Q: What does a mean-field microkinetic model on optB88-vdW//rev-vdW-DF2 (worse than guessing on published processes) give for thermal ALD of RhAl on Al/Rh-terminated RhAl(110) from Rh(Me-amd)(CO)2, then AlH(CH3)2 (doses: 10 Pa for 2 s then 100 Pa for 10 s, with 5 s purges, Me-amd: N,N'-dimethylacetamidinate) (remark: this model missed its lab check; growth from the precursor alone may be false; the precursor already loosens a ligand as it lands; the model has no sink for the precursor's carbon, so any that stays limits growth; unlimited, CVD-like growth from an endless supply of gas, off the film's composition, with solid C favoured)?
A: The net Al deposition per ALD cycle at 400 °C is 2200 atoms/nm² and the net Rh deposition per ALD cycle at 400 °C is 15000 atoms/nm².